First-principles data

Formula; Symmetry; System; Theory; Result
Te2MoO9; P4/mmm; -; MS2; DOS within ~0.4 eV of EF 0.160 states/eV per atom
Ba2Bi2Se5; P-3m1; -; LDA; V/N 30 A^3/atom
SnTe; -; 2D sheet; PBE; minimum optical phonon frequency ω_min at the Γ point (imaginary modes negative) 40.51 1/cm
Co2C; Pnnm; +1.2% biaxial strain in the (001) plane; PBE; "DOS within ~0.2 eV of EF 0.962 states/eV per atom; energy relative to the unstrained structure 3.273 meV atom⁻¹; direction-averaged in-plane stress σip (positive for tension) 4.607 GPa"
GeTiO4; P63mc; -; PBEsol; formation energy per atom -2.3 eV/atom
PtSb; P63/mmc; using the NiSb cell parameters; PBE; "nearest-neighbor distance averaged over all atoms 2.606 Å; average Pt-site bond length (8 nearest neighbors) 2.618 Å"
LiF2H; R-3m; under biaxial strain of +1% in the (0001) plane; revPBE+D3(BJ); "energy relative to the unstrained structure 0.422 meV atom⁻¹; direction-averaged in-plane stress σip (positive for tension) 0.746 GPa"
TaNb; P4/nmm; P4/nmm order with 50% unlike pairs; PBE; V/N 18 A^3/atom